Computed values

When MnSn9O20 (C2/m) is calculated with PBE+U, the cell length a is 14.55 Å, the b lattice parameter is 6.777 Å, the c is 7.509 Å and the lattice angle β of the conventional cell is 92.50 °.